Calculated properties

Formula; Symmetry; Case; experimental value; Theory; Remark; Result
GeSi₁₃; No. 8; -; -; MACE-MPA-0 (machine-learned potential); -; lowest Γ-point phonon frequency excluding acoustic modes (imaginary reported as negative) 99.29 cm-1
ordered Sn₀.₂Si₀.₃Ge₀.₅; No. 44; uniaxial ε_[010] = +3%, ε⊥ = 0; -; GFN1-xTB (tight binding); -; "strain energy Es 8.181 meV atom⁻¹; σ_uniaxial (tensile > 0) 3.440 GPa"
ordered Sn₀.₁₂₅Si₀.₈₇₅; No. 146; -; -; PBEsol; -; volume 19 Å³/atom
InAlO₃; No. 74; keeping the LaAlO₃ lattice; -; HSE06@PBE; -; theoretical energy band gap 2.7 eV
Y₄As₃F₃; No. 10; -; -; PBE; -; ΔEf -2.4 eV per atom
ScAlIn₂O₆; No. 146; -1.5% axial strain in the [0001] direction; -; PBEsol; -; conduction-band effective mass 0.32 m_e
La₂YScO₆; No. 38; pressure: 10 GPa; -; r2SCAN; doubtful; conduction-band effective mass 2.63 m_e
Hg5SSe2Te2; Imm2; -; -; PBEsol; -; volume 30 Å³/atom
ScBi₂FeO₆; No. 146; -2% equibiaxial strain in (0001); -; PBEsol+U; doubtful; conduction-band effective mass 2.37 m_e
Zn2SSe; R3m; +1.5% uniaxial strain along [1-100]; -; PBE; -; "strain energy Es 1.078 meV atom⁻¹; σ_uniaxial (tensile > 0) 1.223 GPa"
Au2Ge; Fd-3m; -; -; r2SCAN; -; "density ρ 13.13 g/cm³; average nearest-neighbor distance 2.911 angstrom; a-axis lattice constant 7.786 angstrom; Ge-site bond length averaged over the 16 nearest neighbours 3.264 angstrom"
Rb₂KAsF₆; No. 225; keeping the Rb₂KInF₆ lattice; -; r2SCAN; doubtful; conduction-band effective mass 1.30 m_e
In2AlGaAs4; Pm; -; -; PBEsol; doubtful: the gap is so narrow that the bands may be inverted; conduction-band effective mass 0.02 m_e
B2 NiAl; Pm-3m; -; bulk modulus = 166 GPa; PBEsol; -; bulk modulus 175 GPa
MnFePtPd₅; No. 47; -; -; PBEsol; -; maximum site-projected spin moment 3.773 μ_B
ZnBi; Pbca; +4.5% biaxial strain in the (001) plane; -; PBEsol; -; "near-Fermi-level density of states (DOS, window half-width ≈ 0.4 eV) 0.199 states/eV per atom; ⟨σ∥⟩ (tension positive) 2.804 GPa"